DFT results

compound; symmetry; method; result
LiTi₃O₄; Pm3̄m, no. 221; r2SCAN; "density 4.79 g/cm³; energy above competing phases 130 meV/atom; cohesive energy 6.08 eV/atom; states at Fermi level 0.51 per eV per atom"
Re2TcB4C; P-6m2; r2SCAN; "density 11.80 g/cm³; energy above competing phases 35 meV/atom; cohesive energy 7.05 eV/atom; states at Fermi level 0.23 per eV per atom"
ThPtSi; I4₁md, no. 109; rev-vdW-DF2; "density 11.87 g/cm³; energy above competing phases -45 meV/atom; states at Fermi level 0.77 per eV per atom"
Hf₂TaN₄; Cmmm, no. 65; PBE; "density 11.02 g/cm³; energy above competing phases 54 meV/atom; cohesive energy 7.38 eV/atom; states at Fermi level 0.19 per eV per atom"
LiMgNiPt; F4̄3m, no. 216; r2SCAN; "density 8.90 g/cm³; cohesive energy 3.78 eV/atom; states at Fermi level 0.349 per eV per atom"
ordered In₀.₅Al₀.₅O; Pbca, no. 61; r2SCAN; "density 4.71 g/cm³; energy above competing phases 192 meV/atom; cohesive energy 5.18 eV/atom"
BeSiP2; I-42d; r2SCAN; "density 2.46 g/cm³; energy above competing phases -124 meV/atom; cohesive energy 4.26 eV/atom"
KNa₂VO₄; I4̄2m, no. 121; r2SCAN; "density 2.78 g/cm³; cohesive energy 4.74 eV/atom"